Simulation summary

PBEsol gives the neutral N self-interstitial in HfTi₂CN₂ (P3̄m1) (24-atom host supercell) a greatest distance moved by any host atom of 0.205 Å.

r2SCAN predicts that a neutral Xe interstitial defect in GeSi₇ (P3m1) (32-atom host supercell) has a greatest distance moved by any host atom of 1.591 Å.

PBEsol gives the neutral W self-interstitial in tungsten monophosphide (P6̄m2) (36-atom host supercell) a greatest distance moved by any host atom of 0.369 Å.

PBE predicts that a neutral Cu interstitial defect in NbTaO₅ (Pmm2) (28-atom host supercell) has a greatest distance moved by any host atom of 0.399 Å.